{"compound": "TaCp(CO) adsorbed on Si-terminated TaSi2(10-12)", "method": "rev-vdW-DF2", "remark": "the surface itself rearranges", "shortest interfacial Ta–Si bond, adsorbate Ta to surface Si [Å]": 2.47, "nearest-neighbor distance from adsorbate Ta to surface Ta [Å]": 3.11, "shortest interfacial C–Si bond, adsorbate C to surface Si [Å]": 1.90, "shortest interfacial C–Ta bond, adsorbate C to surface Ta [Å]": 2.17, "shortest interfacial O–Ta bond, adsorbate O to surface Ta [Å]": 2.13, "longest intra-adsorbate Ta-C bond length [Å]": 2.42}